| crystal | symmetry | system | theory | remark | result |
|---|---|---|---|---|---|
| γ-InSe (R3m) with P on 6.25% of the Se sites (1.1×10²¹ cm⁻³) | - | bulk layered crystal, periodic array of neutral dopants, site beside 3 In (in its layer's lower half, along z), at the undoped r2SCAN+rVV10 lattice, site symmetry 3m | r2SCAN on r2SCAN+rVV10 geometries | the same calculation in HSE06 missed its lab check; another form is close in energy, and other methods may prefer it | spin-orbit-induced change in the Drude effective mass of the dopant-free host with the same number of holes in rigid bands 1 % |
| monoclinic ZrO₂ | #14 | complex formed by Ga incorporated on the Zr sublattice and La incorporated on the Zr sublattice, charge -1, spin 1/2, about C1 symmetry, nucleus: Zr with 7 O at 2.03 to 2.37 Å, 2.14 Å from the atom with the most spin | r2SCAN on HSE06 geometries | this charge is never the stable one | quadrupolar coupling constant of ⁹¹Zr -39.8 MHz; Voronoi atomic spin population ρ -0.017 electrons |